| crystal | space group | case | theory | remark | isotropic component of the ⁹¹Zr hyperfine tensor [MHz] |
|---|---|---|---|---|---|
| monoclinic ZrO2 | - | oxygen-niobium pair (O_i–Nb_Zr), charge -2, spin 1/2, about C1 symmetry, nucleus: Zr with 7 O at 2.05 to 2.38 Å, 3.42 Å from the atom with the most spin | hybrid DFT (HSE06) | hardly checked against measurements for such a metal; the isotropic part is numerically unsure by about 3 MHz; the isotropic part lacks core polarization | -5.65 |
| HfZrO4 | Pc, monoclinic | substitutional sulfur impurity at the oxygen site, polar orthorhombic phase, Hf and Zr in alternate (001) planes, charge +1, spin 1/2, on the O site with 2 Hf and 1 Zr at a mean 2.11 Å, about C1 symmetry, nucleus: Zr with 6 O at 2.03 to 2.35 Å and 1 S at 2.50 Å, 2.5 Å from the atom with the most spin | PBEsol on HSE06 geometries | this charge is never the stable one; the isotropic part is numerically unsure by about 3 MHz; the isotropic part lacks core polarization | 5.56 |